Q: What does optB88-vdW give for Ge on the Sb site (Ge_Sb) in C1 Hf2 Sb1 in R-3m (1/7 substitution) (remark: doubtful: it includes the strain energy of another functional's geometry)?
A: The substitution energy E_sub is -0.32 eV.

Q: What does PET-OMAD-S+D3(BJ) (machine-learned potential) give for the (110) surface of HfO2 in Pca21 (10.9 Å film)?
A: The γ_surf is 2.15 J m-2.

Task: estimate the r2SCAN+rVV10 result for Cu2 In1 Mg1 in P6_3/mmc.
Answer: DOS within ~0.4 eV of EF 0.266 states/eV per atom

Q: What does WC give for the F6 Rb2 Rh1 (11-20) surface in P-3m1 (film thickness 5.9 Å)?
A: The magnetization M is 0.11 μB per atom.

Task: estimate the DFT (r2SCAN) result for KCuS in Cmcm.
Answer: volume per atom 21.5 A^3/atom

Q: What does DFT-PBEsol give for neutral Ar in an interstitial position (Ar_i) in Hf1 In1 Pt4 in P2_1/m (24-site supercell, all Δμ = 0 relative to the elemental phases)?
A: The energy of formation is 5.54 eV.

Q: What does DFT (r2SCAN) give for manganese aluminum germanide (MnAlGe) in I4mm?
A: The modulus of rigidity (Hill average) is 128.2 GPa, the Young's modulus (Voigt–Reuss–Hill average) is 306.8 GPa, the second-order elastic constant C11 is 297.1 GPa, the second-order elastic constant C12 is 101.4 GPa, the second-order elastic constant C13 is 109.0 GPa and the second-order elastic constant C33 is 283.8 GPa.

Q: What does DFT-PBEsol give for Pd2SeS in P42?
A: The ΔEf is -0.36 eV atom⁻¹.

Task: estimate the DFT-PBEsol result for the Hf4 In1 Sn1 (101) surface in P4/mcc (film thickness 4.3 Å).
Answer: E_vac − EF 4.16 eV

Q: What does vdW-DF3-opt1 give for the (10-10) surface of Rh2Au3Zn4 in P-3m1 (11.1 Å film) (remark: doubtful: it includes the strain energy of another functional's geometry)?
A: The γ_surf is 1.69 J m-2.

Q: What does PBE0-1/3 give for O6 Se2 Ti1 in P2_1/c?
A: The median ħω of optical transitions is 9.740 eV.

Task: estimate the DFT (r2SCAN) result for Ge on the Sc site (Ge_Sc) in wolframite-type scandium tantalate in P2/c (1/4 substitution).
Answer: substitution energy E_sub 7.63 eV

Task: estimate the vdW-DF2 result for neutral antisite Ag on the Al sublattice (Ag_Al) (site 3 of 6) in Ag1 Al6 Cu2 Ni1 in Cm (30-atom supercell).
Answer: DOS within ~0.4 eV of EF 0.236 states/eV per atom

Task: estimate the hybrid DFT (HSE06) result for Bi1 Cu1 Se3 Sr1 in P2_1/m.
Answer: ΔEf -0.98 eV atom⁻¹

Task: estimate the DFT (r2SCAN) result for Lu1 S2 in C2/m.
Answer: Debye characteristic temperature from elastic data 296.6 K

Q: What does HSEsol give for the Cd1 H1 K2 Sb1 (100) surface in P2_1/m (film thickness 14.1 Å)?
A: The calculated bandgap energy is 1.27 eV.

Q: What does rev-vdW-DF2 give for Cr1 S6 Ta2 in P-31m?
A: The calculated bandgap energy is 0.00 eV.

Q: What does DFT (r2SCAN) give for SrSnO2 in Pmmn (remark: doubtful)?
A: The CBM effective mass is 0.68 mₑ.

Task: estimate the DFT-PBEsol result for Pd4Ag2Au in C2.
Answer: DOS within ~0.4 eV of EF 0.990 states/eV per atom and energy relative to the composition-weighted average of Pd4Au3 and Pd4Ag3 in their Immm forms -6.439 meV/atom

Q: What does r2SCAN+rVV10 give for the (001) surface of YPo in Fm-3m (6.2 Å film)?
A: The DOS within ~0.2 eV of EF is 0.633 states/eV per atom.

Task: estimate the PET-OMat-S (machine-learned potential) result for Cd1 Pb2 S1 Se2 in I4mm.
Answer: volume per atom 27.1 A^3/atom

Q: What does HISS+SOC give for the Cd2 Pb4 S3 Se3 (010) surface in C2/m (film thickness 6.2 Å) (remark: doubtful: the k-points may have missed a band edge, or a crossing of bands)?
A: The ionization potential (IP) is 4.95 eV.

Q: What does r2SCAN+SOC give for a neutral vacant Nb site (Va_Nb) in Mo2 Nb2 W3 in R-3m (28-atom supercell)?
A: The DOS within ~0.4 eV of EF is 0.544 states/eV per atom.

Task: estimate the DFT (r2SCAN) result for the (11-20) surface of AgSnBi in R-3m (9.0 Å film).
Answer: DOS within ~0.2 eV of EF 0.421 states/eV per atom